Calculated properties

| Formula | Space group | Functional | Result |
|---|---|---|---|
| Sr2Mg3GaSn4 | P-4m2 | r2SCAN meta-GGA | (ρλ)_max (worst transport axis) 875 ×10⁻¹⁶ Ω m² |
| cubic KTl4Np3O12 | Im-3m, No. 229 | HSE06 hybrid DFT | size of the largest magnetic moment inside any neptunium atomic sphere 0.87 μB |
| K3La2PmTe6 | C2/m | r²SCAN+rVV10 | formation enthalpy -1.72 eV/atom |
| ZrNb2P | Cmcm | r2SCAN meta-GGA | volume per atom 17.7 Å³ per atom |
| monoclinic MnGa2I2Cl6 | C2/m, No. 12 | r²SCAN+U+rVV10 | effective density of states for holes at T = 300 K 6e+20 cm⁻³; VB1–VB2 splitting in the spin channel of the VBM 0.00 eV; E_VBM − E_VBM(opposite spin) 0.01 eV |
| RbK2AgO | P4/mmm | r²SCAN+rVV10 | calculated bandgap energy 0.41 eV |
| monoclinic Ra2VF6 | P21/c, No. 14 | r²SCAN+U | volume per atom 18.4 Å³ per atom |
| EuTiV2O8 | C2 | HSE06 hybrid DFT | calculated minimum direct energy gap 0.31 eV |
| cubic MnRh3 | Pm-3m, No. 221 | r2SCAN meta-GGA | Mn 3d electron count per atom (filled states) 5.5; E_F-referenced center of mass of the occupied Mn 3d partial DOS -2.75 eV; Rh 4d electron count per atom (filled states) 8.3; E_F-referenced center of mass of the occupied Rh 4d partial DOS -2.78 eV |
| C11H18O3S2 | C2 | r²SCAN+rVV10 | C 2p electron count per atom (filled states) 2.8; DOS-weighted average of E − E_VBM over occupied C 2p states -5.53 eV; H 1s electron count per atom (filled states) 0.7; DOS-weighted average of E − E_VBM over occupied H 1s states -5.62 eV; O 2p electron count per atom (filled states) 4.4; DOS-weighted average of E − E_VBM over occupied O 2p states -4.27 eV |
| orthorhombic InGaSn | Fmmm, No. 69 | r2SCAN meta-GGA | formation enthalpy 0.13 eV/atom |
| monoclinic AsSeS | P21, No. 4 | r²SCAN+SOC | E_g (r2SCAN+SOC) 1.34 eV |